Simulation summary

According to DD-r2SCAN, the complex formed by a Ge vacancy defect and an interstitial O atom in zincblende Si$_{0.5}$Ge$_{0.5}$ (ordered alloy, total magnetic moment 1 μB for q = -1 and 0 μB for q = -2) (remark: the same atoms are lower as another defect; such values missed their lab check) has a vertical emission energy for radiative capture of an electron by the defect in charge state -1 of 0.12 eV, a vertical optical ionization energy, electron to the conduction band, initial charge state -2 of 0.41 eV, a vertical emission energy for radiative hole capture at charge state -2 of 0.68 eV and a vertical hole photoionization energy of the defect in charge state -1 of 0.98 eV. According to r2SCAN ΔSCF on r2SCAN+rVV10 geometries, a Cl atom (in Cl4W; bonded to W) of the adsorbed product of the step WCl5 → WCl4* + Cl* on uncovered (111) face of iridium (adsorption density 0.98 nm⁻²) (remark: not checked against measurements; the product may have lower forms) has a BE(Cl 2p3/2) + Φ(adsorbate-free surface) − BE(Cl 2p3/2, Cl bonded to H in HCl gas) of -3.74 eV, a Cl 2p3/2 BE shift, initial-state part (adsorbate-free surface WF added, reference: Cl bonded to H in gas-phase HCl) of 0.23 eV and an electronic relaxation part of the work-function-corrected chlorine 2p3/2 XPS shift vs. Cl attached to H in HCl vapour (Φ of the adsorbate-free surface added) of -3.97 eV. According to r2SCAN on r2SCAN+rVV10 geometries, one Ne atom in a-Ta$_{2}$O$_{5}$ (lowest-energy site in one cell, centered 2.6 Å from the nearest atom of the pristine glass, shortest contact Ne–O 2.66 Å) (remark: not checked against measurements; a learned potential made the glass) has an incorporation energy relative to the isolated gas species (negative if bound) of 0.01 eV. At the transition-state theory on HSE06-D3(BJ)//r2SCAN+rVV10 with a ωB97M-V cluster correction level, the etch step (*Ge)(*GeH)GeF2 + H2O(g) → (*Ge)GeF2(OH) + *GeH2 (H2O breaking the Ge-Ge chain bond; once the site has reacted with 1 HF) on H-Ge(110) surface with each top Ge atom singly terminated (simulation box with 1.36 nm² in-plane area) (remark: r2SCAN+rVV10 missed its lab check on barriers) shows a log₁₀ of the barrier-crossing rate (s⁻¹ per free site) from the gas phase at 25 °C and 1 Torr of -21.7, a log₁₀ of the barrier-crossing rate (s⁻¹ per free site) from the gas phase at 250 °C and 1 Torr of -11.6, a log₁₀ of the barrier-crossing rate (s⁻¹ per free site) from the gas phase at 600 °C and 1 Torr of -6.1, a decadic logarithm of the barrier-crossing rate constant in s⁻¹ from the adsorbed state at 25 °C of -16.1, a decadic logarithm of the barrier-crossing rate constant in s⁻¹ from the adsorbed state at 250 °C of -4.4 and a decadic logarithm of the barrier-crossing rate constant in s⁻¹ from the adsorbed state at 600 °C of 1.8. At the HISS level, a Ge dangling bond backed by two Si and one Ge near the interface of SiO$_{2}$ on relaxed Si$_{0.5}$Ge$_{0.5}$(001) (1.4 Å into the Si0.5Ge0.5 from interface 1, total charge +1, reaction: Ge-H + H in a bond of the channel → bare Ge + H2) (remark: one path at one site in one model; the same calculation in HSE06 missed its lab check) shows an initial state energy (E$_{IS}$) with respect to the isolated neutral DB, gaseous H$_{2}$ and a hole at the Si$_{0.5}$Ge$_{0.5}$ valence band edge of 0.01 eV, a transition-state energy relative to an isolated neutral dangling bond, gas-phase H$_{2}$ and a hole at the valence-band maximum of Si$_{0.5}$Ge$_{0.5}$ of 0.94 eV and a relative energy of the final state (zero = isolated neutral dangling bond + H$_{2}$ gas + hole at E$_{V}$ of Si$_{0.5}$Ge$_{0.5}$) of 0.00 eV. According to HSE06+D3(BJ), S_O near the a-HfO$_{2}$/monolayer MoS$_{2}$ interface (distance to interface 2 = 5.5 Å, in a-HfO$_{2}$, Hf coordination number 3) (remark: one site in one model; a metastable level; not converged with the cell's size; its depth differs with its charge; this method missed its lab check; includes rebonding) has a vertical +3 → +2 transition level above the valence band maximum of monolayer MoS$_{2}$ of 2.15 eV, a lattice relaxation energy following the vertical +3 → +2 transition of 1.41 eV and a ΔQ (+3/+2) of 22.6 amu^½ Å. At the HSE06-D3(BJ)//r2SCAN+rVV10 level, the reaction O-H* + AlMe3 → O-AlMe2* + CH4 (first ligand exchange) on chlorinated α-Al$_{2}$O$_{3}$(0001) with 5.1 terminal Cl and 5.1 bridging OH per nm² (simulation box cross-sectional area: 1.37 nm2) shows a calculated thin-slab E$_{g}$ including surface states prior to reaction of 6.88 eV, a highest occupied level of the slab relative to the vacuum level before the reaction of -9.46 eV, a lowest unoccupied orbital energy of the unreacted slab on the vacuum scale of -2.58 eV, a calculated thin-slab E$_{g}$ including surface states after reaction and desorption of any gaseous byproduct of 6.43 eV, an E$_{HOMO}$ (slab, vs. vacuum, after reaction, any gas product removed) of -8.64 eV and a vacuum-aligned lowest empty level of the slab after reaction and purge of any gaseous product of -2.21 eV. According to DD-PBE0 on HSE06 geometries, the complex formed by Zn-site Cu and O-site S in wurtzite ZnO (charge +2, spin 1/2, about C1 symmetry, nucleus: Cu with 2 O at 1.82 Å, 1 S at 2.18 Å and 2 Zn at 2.59 to 2.72 Å, part of the defect and with the most spin) (remark: transition-metal guests' couplings missed their lab check; the orbital term is left out, and may be large) has an axial hyperfine parameter b of copper-63 (A∥ = a$_{iso}$ + 2b) of -206 MHz. According to HSE06 on r2SCAN geometries, germanium-doped AlSb (F-43m) with a dopant concentration of 5.4×10²⁰ atoms/cm³ (3.12% of the antimony replaced) (ordered neutral dopants, r2SCAN+rVV10 lattice parameters of the pristine host, spin-orbit coupling neglected) (remark: this method missed its lab check) has an optical effective mass of holes m*$_{opt}$ of 0.412 m_0 and a Drude plasma frequency of 1.34 eV. According to DFT-HSE06, Bi-site Zn in paraguanajuatite (Bi$_{2}$Se$_{3}$) (chemical potentials referenced to the elemental phases) (remark: not checked against measurements) has a ΔH$_{f}$ (E$_{F}$ = E$_{VBM}$ + E$_{g}$/2) of -0.16 eV, a thermodynamically stable charge state at E$_{F}$ = E$_{VBM}$ + E$_{g}$/2 of -1 e and a formation energy in the -1 charge state with the Fermi level at the valence band maximum of 0.26 eV. At the r2SCAN+rVV10 level, a single Ti adatom on Pd(111) (remark: this method missed its lab check on metal adatoms; the slab's magnetism may be an artefact) shows an adatom adsorption energy, E$_{ads}$ = E(slab+atom) − E(slab) − E(atom) of -5.900 eV. According to r2SCAN+rVV10, a single Ni adatom at an A step (with a square microfacet) of Hf(0001) (remark: this method missed its lab check on barriers; the program warned about an electronic state; the slab's magnetism may be an artefact) has a diffusion barrier for hops on the terrace above the step of 0.261 eV, a ΔE$_{ES}$ for the hopping mechanism, E$_{TS}$(descent) − E$_{TS}$(terrace) of 1.029 eV and a ΔE$_{ES}$ for the exchange mechanism, E$_{TS}$(descent) − E$_{TS}$(terrace) of 0.469 eV. According to PBEsol on r2SCAN geometries, one impact of a neutral 25 eV Br atom on reconstructed adsorbate-free β-Si$_{3}$N$_{4}$(0001) (incident along the normal, aimed at a point 0.1 Å from the highest Si atom, on a line that passes 0.10 Å from Si 0.6 Å below the top and 1.66 Å from N at the top, slab at 0 K, at the moment of the greatest force on the projectile) (remark: not checked against measurements; one trajectory, not a mean) has an E$_{pot}$ relative to the resting slab plus the isolated projectile of 9.11 eV. At the HSE06 on r2SCAN+rVV10 geometries level, 2H-MoSe$_{2}$ (P63/mmc) substitutionally doped with antimony to 6.7×10²⁰ cm⁻³ (2.08% of the selenium sites) (neutral dopants periodically arranged in the layered bulk, cell fixed to the undoped r2SCAN+rVV10 one, spin-orbit interaction omitted) (remark: this method missed its lab check) shows a calculated E$_{g}$(doped) − E$_{g}$(undoped), taken between host-like band edges of -0.089 eV. According to PBE0-D3(BJ) on r2SCAN+rVV10 geometries, the reaction Si-O + H2S → Si-SH + H-O of one molecule with one Si-O bond in a-La$_{2}$Si$_{2}$O$_{7}$ (single site picked for low TS energy, d(Si–O) = 1.61 Å, attacked Si coordination 4 O, leaving O coordination 1 Si + 2 La, angles to the bond at that O = 99°, 109°) (remark: a learned potential made the glass) has a calculated HOMO–LUMO gap at Γ of the initial molecule-free cell of 6.96 eV and a calculated Γ-point band gap of the supercell in the pre-reaction complex of 6.91 eV. At the RPBE//rev-vdW-DF2 level, the loss of one H atom from adsorbed CHN(CH)CH$_{2}$CH$_{2}$N to the Co/Si-terminated CoSi$_{2}$(110) surface, leaving CHN(CH)CH$_{2}$CHN* and H* (remark: not checked against measurements) shows an energy of reaction with all species adsorbed separately of 1.10 eV. At the DFT-r2SCAN level, an O atom (bonded to 1 In and 3 Zn; 3.38 Å from the defect) at an O vacancy (charge 0; the missing O was bonded to 2 In and 1 Zn; nearest metals In at 2.0 Å, In at 2.1 Å, Zn at 2.6 Å, Zn at 2.8 Å and Zn at 3.4 Å) in In-Zn-O in the amorphous phase (In:Zn at. ratio 1:3) (remark: not checked against measurements; a learned potential made the glass; it may ionize in a larger cell; with the core hole its sign may differ) shows an initial-state O 1s core-level binding energy shift relative to the O average in the defect-free film of 0.06 eV and an O 1s binding energy shift in the initial-state approximation, relative to the same atom without the defect of 0.01 eV. At the PBEsol on HSE06 geometries level, the complex formed by O-site C and O-site F in ordered Hf$_{0.5}$Zr$_{0.5}$O$_{2}$ in #7 (polar orthorhombic phase, Hf and Zr in alternate (001) planes, charge -2, spin 1/2, on the O site with 1 Hf and 2 Zr at a mean 2.11 Å and the O site with 2 Hf and 2 Zr at a mean 2.19 Å, about C1 symmetry, nucleus: Zr with 7 O at 2.08 to 2.22 Å, 3.31 Å from the atom with the most spin) (remark: hardly checked against measurements for such a metal; the orbital term is left out, and may be large; the isotropic part lacks core polarization) shows a ⁹¹Zr anisotropic hyperfine coupling constant b (A∥ = a + 2b) of -5.48 MHz. According to DFT-r2SCAN, La solute at the Σ9(114)[1$\bar{1}$0] STGB in bcc Mo (solute on the roomiest Mo site, 0.84 nm² of boundary per solute atom) (remark: this method missed its lab check) has a dopant or impurity segregation energy, bulk Mo substitutional site as zero (negative if trapped) of -3.15 eV. According to LAK on r2SCAN geometries, an O atom (bonded to 1 Ga and 2 Zn; 1.68 Å from the defect) at an O vacancy (charge +2; the missing O was bonded to 2 Ga and 1 Zn; nearest metals Zn at 1.5 Å, Ga at 2.1 Å, Ga at 2.9 Å, Zn at 3.1 Å and Ga at 3.3 Å) in amorphous Ga-Zn oxide (Ga:Zn = 1:1) (remark: such values missed their lab check; a learned potential made the glass; includes a lasting rearrangement of the glass) has an oxygen-17 quadrupolar coupling C_Q of 4.41 MHz. According to rev-vdW-DF2, SiH$_{2}$Cl$_{2}$ adsorbed on the silicon-terminated (112) face of tetragonal WSi$_{2}$ already covered with 14.5 oxygen atoms per square nanometer (slab area 1.24 × 10⁻¹⁴ cm² per cell) (remark: this method missed its lab check on clean surfaces; the surface itself rearranges; it may split as it lands; the layer has a lower arrangement that the search missed; may include a further rebuilding of the surface) has an adsorption energy E$_{ads}$ (negative = bound) of -0.41 eV and a coverage-induced change in adsorption energy from the clean surface (positive if weaker) of -0.03 eV. According to DFT-r2SCAN, an O atom (bonded to 1 Ga and 3 Zn; 2.70 Å from the defect) at an O vacancy holding one H (charge +1; as H on metal; the missing O was bonded to 1 Ga and 3 Zn; nearest metals Ga at 1.7 Å, Zn at 2.0 Å, Zn at 2.1 Å, Zn at 2.6 Å and Zn at 3.4 Å) in amorphous InGaZnO_x (In/Ga/Zn molar ratio 1/3/6) (remark: not checked against measurements; a learned potential made the glass; without the cell's charged background, about 0.2 eV higher per unit of positive charge; with the core hole its sign may differ) has an initial-state O 1s core-level binding energy shift relative to the O average in the defect-free film of 0.53 eV and an O 1s binding energy shift in the initial-state approximation, relative to the same atom without the defect of 0.23 eV. At the PBEsol on HSE06 geometries level, an O vacancy (charge +2; 5.8 Å into the amorphous SiO2 from the interface; nearest its centre are O at 1.8 Å, Si at 1.9 Å and Si at 2.0 Å) in a stack of interface model of orthorhombic Hf$_{0.5}$Zr$_{0.5}$O$_{2}$(100) on a-SiO$_{2}$ (remark: atoms' shifts narrowly missed their lab check; one small model of the interface; the alloy is an ordered stand-in) shows a change in O 1s binding energy on introducing the defect (initial-state model, single-atom value, 2nd highest among 3 kinds of site 2.7 Å from the defect centre) of 2.61 eV, an initial-state ΔBE(O 1s) due to the defect (single atom, highest ΔBE of 3 site types 2.7 Å from defect center) of 2.72 eV, a defect-induced Si 2p BE shift in the initial-state approximation (one atom, 2.9 Å from the defect center) of 1.62 eV, a defect-induced O 1s BE shift in the initial-state approximation (one atom, 2.9 Å from the defect center) of 1.32 eV, a defect-induced O 1s BE shift in the initial-state approximation (one atom, 3.6 Å from the defect center) of 1.08 eV and a defect-induced Si 2p BE shift in the initial-state approximation (one atom, 3.7 Å from the defect center) of 1.62 eV. At the r2SCAN molecular dynamics level, the recoil ejection of H from the surface of AlN(0001):OH(0.75 ML)+H$_{2}$O(0.25 ML) on top Al atoms (single recoil event of 6.205 eV, outermost H knocked outward at 0° to the surface normal, 1 H-O bond to the substrate, 1.00 nm² supercell at 0 K) shows an atomic-sphere magnetic moment of the H at t = 1.64 fs of 0.00 μ_B, an atomic-sphere magnetic moment of the H at t = 3.81 fs of 0.00 μ_B, an atomic-sphere magnetic moment of the H at t = 8.42 fs of 0.33 μ_B, an atomic-sphere magnetic moment of the H at t = 15.3 fs of 0.38 μ_B, an atomic-sphere magnetic moment of the H at t = 21.46 fs of 0.38 μ_B and an atomic-sphere magnetic moment of the H at t = 28.45 fs of 0.38 μ_B.